Simulation summary

Formula  Symmetry  Case  Functional  Remark  Result
LaPSe (110)  Pnma  film 10.3 angstroms in thickness  TASK  -  CBM depth below vacuum 2.55 eV
Mg2HfIn  P4/mmm  neutral point defect V(Mg), 32-atom supercell  r2SCAN meta-GGA  -  mean outward NN displacement Δr around the defect -0.033 angstrom; largest displacement magnitude among host-lattice atoms 0.119 angstrom
CsRbAuP  Amm2  neutral Au vacancy, 32-atom cell, from the pure elements  r2SCAN meta-GGA  -  E_form 1.91 eV
Cd2ZnS3 (10-10)  P63mc  film 3.5 angstroms in thickness  HSE06 hybrid DFT  -  CBM depth below vacuum 3.18 eV
rock-salt strontium sulfide (001)  Fm-3m  film 9.0 angstroms in thickness  DFT (PBEsol)  -  ionization potential 4.55 eV
Pb4S2SeTe (100)  C2/m  film 14.0 angstroms in thickness  HSE06@PBE  -  theoretical lowest direct bandgap 1.800 eV
MgLa2  Cmcm  (100) surface, 7.6 Å film  r2SCAN+D4  -  surface formation energy 0.88 J m⁻²
V2Mo  I4/mmm  (110) surface, 10.6 Å film  HSE06 hybrid DFT  -  theoretical bandgap 0.00 eV
LaGa6  P4/nbm  (101) surface, 9.4 Å film  DFT (PBEsol)  -  work function Φ 4.23 eV
MgSc4C2S  P-6m2  (11-20) surface, 5.0 Å film  r2SCAN+D3(BJ)  -  surface formation energy 1.86 J m⁻²
protactinium tetrachloride (PaCl4)  I41/amd  (001) surface plane, film 11.2 angstroms in thickness  HSE06 hybrid DFT  -  CBM depth below vacuum 4.03 eV
In2PbF4  -  neutral point defect Pb(In) in a sheet, 28-atom supercell  DFT-LDA  doubtful  work function Φ 3.02 eV